Calculated properties

We ran HSE06 on RhIr3 in Cmmm and found that its calculated band gap is 0.0 eV. When Al2AuNb in P4/mmm, No. 123 (same cell size and shape as NbRhAl2) is calculated with PBEsol, the calculated band gap is 0.0 eV. When NaRbH2 in Amm2, No. 38 is calculated with r²SCAN, the calculated band gap is 2.7 eV. When TcLiRb2O4 in I-4, No. 82 is calculated with revPBE0, the calculated band gap is 2.8 eV. When Tl2SrO2 in R-3m, No. 166 is calculated with HSE06+D3(BJ), the calculated band gap is 2.4 eV. When Hf3S2Se3Te in P3m1, No. 156 (ε_biax = -1.6% in the (0001) plane) is calculated with HSE06+D3(BJ), the calculated band gap is 0.0 eV. We ran HSE06 on GaInCa2N2 in P4mm, No. 99 (at 3 GPa) and found that its calculated band gap is 0.0 eV. When CaLiP in P-62m, No. 189 is calculated with HSE06, the calculated band gap is 2.2 eV. We ran HSE06 on MnPbSeTe in Pmn21 (remark: not the ground state) and found that its calculated band gap is 0.9 eV. We ran r2SCAN+rVV10 on Y2Au2Ga in Cmmm and found that its calculated band gap is 0.0 eV. We ran HSE06 on ZrHf3O8 in P-4m2, No. 115 (-2.25% biaxial strain in (100), no Poisson relaxation) and found that its calculated band gap is 6.0 eV. We ran HSE03 on Sn2PbGeSe8 in P2/m (+3% shear strain between [100] and [010]) and found that its calculated band gap is 0.0 eV. We ran HISS on Ag2LaGeSi in I4mm, No. 107 (+2.4% biaxial strain in (001), no Poisson relaxation) and found that its calculated band gap is 0.0 eV. We ran PBEsol on Al2STe2 in Imm2, No. 44 (same cell size and shape as Ga2STe2) and found that its calculated band gap is 2.0 eV. We ran PBEsol+SOC on GaPdRh2 in I4/mmm, No. 139 and found that its calculated band gap is 0.0 eV. We ran r²SCAN on Fe3Ir3CrV in P-6m2, No. 187 (remark: doubtful) and found that its calculated band gap is 0.0 eV. When InNi3Mg2 in R-3m, No. 166 is calculated with HSE06, the calculated band gap is 0.0 eV. When Sn5Al6 in R-3c, No. 167 is calculated with HLE17, the calculated band gap is 0.0 eV. We ran DD-r2SCANH+SOC on ZnCaRb2F6 in Fm-3m, No. 225 and found that its calculated band gap is 11.5 eV. We ran PBEsol on TiBaLi2O4 in I-42m, No. 121 (under uniaxial strain of +1.5% in the [001] direction, other dimensions fixed) and found that its calculated band gap is 4.4 eV. When SnZnBa in C2/m, No. 12 is calculated with HSE06, the calculated band gap is 0.0 eV. We ran WC on GaInScN3 in P3m1, No. 156 (at 3 GPa) and found that its calculated band gap is 1.6 eV. We ran HSE06 on B2NP in P-4m2 and found that its calculated band gap is 2.1 eV. We ran PBEsol on Cd2Cu5O7 in R3m and found that its calculated band gap is 0.0 eV. When InAuNiPd in Pmmm, No. 47 is calculated with HSE03, the calculated band gap is 0.0 eV. When AlNiRh2 in P4/mmm, No. 123 is calculated with HSE06, the calculated band gap is 0.0 eV. We ran rSCAN on cubic aluminum antimonide (ε_biax = +2.4% in the (110) plane) and found that its calculated band gap is 1.2 eV. Experimentally, unstrained AlSb (sphalerite, F-43m) has a band gap of 1.6 eV (298 K). When Al2BaSe2Te2 in Cccm, No. 66 is calculated with DD-r2SCANH+SOC, the calculated band gap is 3.4 eV. When NbKO2 in R3m, No. 160 is calculated with vdW-DF3-opt2, the calculated band gap is 1.4 eV. We ran HSE06 on Li2InBS4 in I-4 and found that its calculated band gap is 4.1 eV. When scandium(III) selenide (Sc2Se3) in C2/c, No. 15 (same cell size and shape as Sc2S3) is calculated with HSE06, the calculated band gap is 0.8 eV. Experiment gives unstrained Sc2Se3 (Fddd) a band gap of 2.13 eV. When Al3ScN4 in Pm, No. 6 (ε_biax = +2% in the (100) plane) is calculated with HSE06, the calculated band gap is 4.6 eV.